amorphous Ga-Zn oxide (Ga:Zn = 1:1), O atom (bonded to 1 Ga and 2 Zn; 3.47 Å from the defect) at an O vacancy (charge 0; the missing O was bonded to 4 Zn; nearest metals Zn at 1.8 Å, Zn at 1.8 Å, Zn at 1.9 Å, Zn at 3.0 Å and Ga at 3.3 Å) by r²SCAN (remark: such values missed their lab check; a learned potential made the glass) → quadrupole coupling C_Q of ¹⁷O 3.80 MHz, field-gradient asymmetry η 0.76
amorphous Ga-Zn mixed oxide with a molar Ga-to-Zn ratio of 5:1, O atom (bonded to 3 Ga; 3.62 Å from the defect) at an O vacancy (charge 0; the missing O was bonded to 1 Ga and 2 Zn; nearest metals Ga at 1.5 Å, Zn at 1.6 Å, Zn at 2.5 Å, Ga at 3.2 Å and Ga at 3.5 Å) by LAK on r2SCAN geometries (remark: such values missed their lab check; a learned potential made the glass) → quadrupole coupling C_Q of ¹⁷O 4.68 MHz
amorphous Ga-Zn mixed oxide with a molar Ga-to-Zn ratio of 1:2, O atom (bonded to 1 Ga and 3 Zn at 1.91 to 2.02 Å), quenched sample no. 4, free of defects by HSE06 on r2SCAN geometries (remark: such values missed their lab check; a learned potential made the glass; the sign means little, as η is near 1) → quadrupole coupling C_Q of ¹⁷O -1.56 MHz
amorphous indium gallium zinc oxide with an atomic ratio of In:Ga:Zn = 1:4:1, O atom (bonded to 3 Ga at 1.82 to 1.88 Å), quenched sample no. 4, free of defects by HSE06 on r2SCAN geometries (remark: such values missed their lab check; a learned potential made the glass) → quadrupole coupling C_Q of ¹⁷O 5.51 MHz
amorphous In-Ga oxide (In:Ga = 1:5), O atom (bonded to 3 Ga; 3.24 Å from the defect) at an O vacancy (charge +2; the missing O was bonded to 3 Ga; nearest metals Ga at 1.6 Å, Ga at 2.4 Å, Ga at 3.1 Å, In at 3.3 Å and Ga at 3.6 Å) by r²SCAN (remark: such values missed their lab check; a learned potential made the glass; includes a lasting rearrangement of the glass) → quadrupole coupling C_Q of ¹⁷O 6.41 MHz, field-gradient asymmetry η 0.27
amorphous indium gallium zinc oxide with an atomic ratio of In:Ga:Zn = 3:1:2, O atom (bonded to 3 In and 1 Ga; 3.52 Å from the defect) at an O vacancy holding one H (charge -1; as H on metal; the missing O was bonded to 1 In, 1 Ga and 2 Zn; nearest metals Ga at 2.0 Å, Zn at 2.1 Å, Zn at 2.1 Å, In at 2.5 Å and Ga at 3.3 Å) by LAK on r2SCAN geometries (remark: such values missed their lab check; a learned potential made the glass; it may ionize in a larger cell; metals trap two of the electrons, and in HSE06 such forms are almost never as stable as charge +1) → quadrupole coupling C_Q of ¹⁷O -1.34 MHz
amorphous In2O3, O atom (bonded to 4 In; 3.20 Å from the defect) at an O vacancy with one H 2.8 Å away (charge -1; as H on metal; the missing O was bonded to 4 In; the metals nearest to the vacant site are In at 1.8 Å, In at 2.1 Å, In at 2.1 Å, In at 2.6 Å and In at 3.7 Å) by LAK on r2SCAN geometries (remark: such values missed their lab check; a learned potential made the glass; it may ionize in a larger cell; metals trap two of the electrons, and in HSE06 such forms are almost never as stable as charge +1) → quadrupole coupling C_Q of ¹⁷O -1.95 MHz
amorphous In-Ga mixed oxide with a molar In-to-Ga ratio of 3:1, O atom (bonded to 3 In and 1 Ga; 2.84 Å from the defect) at an O vacancy (charge 0; the missing O was bonded to 3 In and 1 Ga; nearest metals In at 1.7 Å, In at 2.0 Å, Ga at 2.4 Å, In at 2.7 Å and In at 3.6 Å) by LAK on r2SCAN geometries (remark: such values missed their lab check; a learned potential made the glass; the sign means little, as η is near 1) → quadrupole coupling C_Q of ¹⁷O 2.23 MHz